Computed values

Within HSE06 ΔSCF on r2SCAN+rVV10 geometries, a surface Zn atom (bonded to 4 O; 1.2 Å below the adsorbate-free surface's top heavy atom; one of 3 alike) beside reacted B2H6 (rearranged) on hydroxylated wurtzite ZnO(0001) with a bridging OH density of 5.6 × 10¹⁴ cm⁻² (coverage 0.92 per nm²) (remark: its lab check passed, but had no case like this; the slab has an unscreened polarization field; the slab's own field lowers the top's lines by roughly 0.2 eV against the substrate's; other products may be lower) is found to have a Zn 2p3/2 CLS relative to the substrate component of 0.53 eV.